r2SCAN with HSE06 band edges predicts that $\mathrm{Ni_{Ti}}$ in rutile titanium dioxide (P4$_{2}$/mnm) (remark: further charges may be stable) has an acceptor level (0/−1) above E$_{v}$ of 0.98 eV, an acceptor level (0/−1) below E$_{c}$ of 2.41 eV, a double acceptor level (−1/−2) above E$_{v}$ of 1.20 eV and a double acceptor level (−1/−2) below E$_{c}$ of 2.19 eV.

r2SCAN with HSE06 band edges predicts that interstitial Cu in monoclinic ZrO2 (P21/c) (remark: further charges may be stable) has a triple donor level (+3/+2) above E$_{v}$ of 1.11 eV, a triple donor level (+3/+2) below E$_{c}$ of 4.09 eV, a double donor level (+2/+1) above E$_{v}$ of 2.37 eV, a double donor level (+2/+1) below E$_{c}$ of 2.84 eV, a transition level (+1/−1) above E$_{v}$ of 4.50 eV and a transition level (+1/−1) below E$_{c}$ of 0.71 eV.

r2SCAN+rVV10 with HSE06 band edges predicts that $\mathrm{Cd_{i}}$ in Cd$_{2}$ZnTe$_{3}$ (Cc) (remark: further charges may be stable) has a double donor level (+2/+1) above E$_{v}$ of 1.33 eV, a double donor level (+2/+1) below E$_{c}$ of 0.43 eV, a donor level (+1/0) above E$_{v}$ of 1.40 eV and a donor level (+1/0) below E$_{c}$ of 0.36 eV.

DFT-HSE06 gives $\mathrm{Si_{Hf}}$–$\mathrm{Zr_{Hf}}$ in ferroelectric orthorhombic hafnia a donor level (+1/0) above E$_{v}$ of 0.98 eV, a donor level (+1/0) below E$_{c}$ of 5.11 eV, an acceptor level (0/−1) above E$_{v}$ of 4.95 eV, an acceptor level (0/−1) below E$_{c}$ of 1.13 eV, a double acceptor level (−1/−2) above E$_{v}$ of 5.05 eV and a double acceptor level (−1/−2) below E$_{c}$ of 1.04 eV.